{"formula": "Pb4CdSe5", "sg": "R-3m", "xc": "PET-OMAD-S (machine-learned potential)", "remark": "without LO-TO splitting", "highest Γ-point phonon frequency [cm⁻¹]": 152}
{"formula": "CGe2Si5", "sg": "I-42m", "case": "+0.75% shear strain between [110] and [001]", "xc": "GFN1-xTB (tight binding)", "remark": "without LO-TO splitting", "highest Γ-point phonon frequency [cm⁻¹]": 517}
{"formula": "BeCdSe2", "sg": "Cm", "xc": "PET-OMat-S (machine-learned potential)", "remark": "without LO-TO splitting", "highest Γ-point phonon frequency [cm⁻¹]": 484}
{"formula": "Fe2Pd", "sg": "Cmmm", "xc": "HSE06", "remark": "doubtful: the run may have ended in a false, metastable or unconverged electronic or spin state; without LO-TO splitting", "highest Γ-point phonon frequency [cm⁻¹]": 309}
{"formula": "HgCd2Sn2Te5", "sg": "Imm2", "xc": "PBEsol", "remark": "without LO-TO splitting", "highest Γ-point phonon frequency [cm⁻¹]": 119}
{"formula": "ScTiRuFe", "sg": "F-43m", "case": "on the lattice of ScZrRuFe", "xc": "r2SCAN", "remark": "doubtful; without LO-TO splitting", "highest Γ-point phonon frequency [cm⁻¹]": 243}
{"formula": "VMoF6", "sg": "R-3", "case": "+1.5% uniaxial strain along [11-20]", "xc": "HISS", "remark": "without LO-TO splitting", "highest Γ-point phonon frequency [cm⁻¹]": 660}
{"formula": "Ni2In3", "sg": "P-3m1", "xc": "MACE-MPA-0 (machine-learned potential)", "remark": "without LO-TO splitting", "highest Γ-point phonon frequency [cm⁻¹]": 191}
{"formula": "Au2CdSiTe4", "sg": "I-42m", "xc": "r2SCAN", "remark": "without LO-TO splitting", "highest Γ-point phonon frequency [cm⁻¹]": 330}
{"formula": "K2CdBr2Cl2", "sg": "C2/m", "case": "-0.75% biaxial strain in the (001) plane", "xc": "HSE06", "remark": "without LO-TO splitting", "highest Γ-point phonon frequency [cm⁻¹]": 230}
{"formula": "CdSnS2", "sg": "Amm2", "case": "on the lattice of PbSnS2", "xc": "rVV10", "remark": "without LO-TO splitting", "highest Γ-point phonon frequency [cm⁻¹]": 224}
{"formula": "Cu2CdTiS2Se2", "sg": "Fmm2", "xc": "PET-OMat-S (machine-learned potential)", "remark": "without LO-TO splitting", "highest Γ-point phonon frequency [cm⁻¹]": 384}
{"formula": "ordered Si0.5Ge0.125Sn0.375", "sg": "P2", "xc": "HSE06", "remark": "without LO-TO splitting", "highest Γ-point phonon frequency [cm⁻¹]": 431}
{"formula": "ordered Mg0.5Hg0.5Te", "sg": "P3m1", "case": "at 1 GPa", "xc": "PBEsol", "remark": "without LO-TO splitting", "highest Γ-point phonon frequency [cm⁻¹]": 253}
{"formula": "SrInB2O6", "sg": "R-3", "xc": "HSE06", "remark": "without LO-TO splitting", "highest Γ-point phonon frequency [cm⁻¹]": 1266}
{"formula": "ZrRh2Li", "sg": "P4/mmm", "xc": "MACE-MPA-0 (machine-learned potential)", "remark": "without LO-TO splitting", "highest Γ-point phonon frequency [cm⁻¹]": 414}
{"formula": "TaNbN2", "sg": "Pmm2", "xc": "r2SCAN", "remark": "without LO-TO splitting", "highest Γ-point phonon frequency [cm⁻¹]": 596}
{"formula": "CsKH2I4", "sg": "I422", "xc": "r2SCAN", "remark": "without LO-TO splitting", "highest Γ-point phonon frequency [cm⁻¹]": 756}
{"formula": "V2WGe2Si4", "sg": "C222", "xc": "PET-MAD-S 1.6 (machine-learned potential)", "remark": "without LO-TO splitting", "highest Γ-point phonon frequency [cm⁻¹]": 450}
{"formula": "ordered Hf0.5Zr1.5Hg", "sg": "P4mm", "xc": "PBEsol", "remark": "without LO-TO splitting", "highest Γ-point phonon frequency [cm⁻¹]": 191}
{"formula": "ScBiSe", "sg": "I4/mmm", "xc": "HSE06", "remark": "without LO-TO splitting", "highest Γ-point phonon frequency [cm⁻¹]": 226}
{"formula": "Ca2MgTe2S", "sg": "Immm", "xc": "BEEF-vdW", "remark": "without LO-TO splitting", "highest Γ-point phonon frequency [cm⁻¹]": 238}
{"formula": "GaIn2BAs4", "sg": "P3m1", "xc": "PET-OMAD-S (machine-learned potential)", "remark": "without LO-TO splitting", "highest Γ-point phonon frequency [cm⁻¹]": 588}
{"formula": "KGaSiS4", "sg": "I-4", "xc": "MACE-MPA-0 (machine-learned potential)", "remark": "without LO-TO splitting", "highest Γ-point phonon frequency [cm⁻¹]": 452}